Within PBE-D3, CH<sub>4</sub>/MgO(001) (Ca site) is found to have an adsorbate–site distance of 3.01 Å and a vacuum level shift of -0.22 eV.